According to ωB97M-V//r2SCAN+rVV10, trimethyl(pyrrolidino)silane adsorbed on α-cristobalite SiO2(101) with 2.4 OSiMe3 and 2.4 OH per nm² (coverage 0.61 per nm², intact) (remark: not checked against measurements; distant slab atoms move, so it may depend on the cell's size; one of several forms of this termination) has an E_slab+ads − E_slab − E_ads,free of -0.79 eV.
According to r2SCAN+rVV10//rev-vdW-DF2, H2* on Al/Ni-terminated NiAl(110) precovered with 7.5 Al(CH3)/nm² (supercell area of 0.94 nm²) (remark: the same calculation in rev-vdW-DF2 missed its lab check on clean surfaces) has a chemisorption or physisorption energy (negative if bound) of -0.05 eV and a ΔΔE_ads vs. clean surface (positive = weaker binding) of -0.01 eV.
According to HSE06-D3//r2SCAN+rVV10, atomic H adsorbed on bare In0.5Ga0.5As(110) (coverage 0.69 per nm²) (remark: the same calculation in r2SCAN+rVV10 missed its lab check; the alloy is an ordered stand-in) has an E_slab+ads − E_slab − E_ads,free of -1.77 eV and an E_ads (vs. ½ H2) of 0.50 eV.
According to RPA@PBEsol//r2SCAN+rVV10, HfCl4 on free-standing monolayer MoS2 with 1/16 of the top-layer S atoms removed (non-dissociative adsorption, θ = 0.72 nm⁻²) (remark: not checked against measurements) has an E_slab+ads − E_slab − E_ads,free of -0.47 eV.